m-HfO2, Ca_Hf-Al_Hf
functional: HSE06
remark: the host may rearrange around Al_Hf–Ca_Hf(0); the host may rearrange around Ca_Hf(0)
E_b ((Al_Hf-Ca_Hf) (q = 0) from Al_Hf (q = 0) + Ca_Hf (q = 0), energy cost of separating the pair): 1.18 eV

4H-SiC (P63mc), O_C-O_C
functional: r2SCAN
E_b ((O_C-O_C) (q = +2) from O_C (q = +1) + O_C (q = +1), energy cost of separating the pair): 1.27 eV
E_b ((O_C-O_C) (q = 0) from O_C (q = 0) + O_C (q = 0), energy cost of separating the pair): 1.32 eV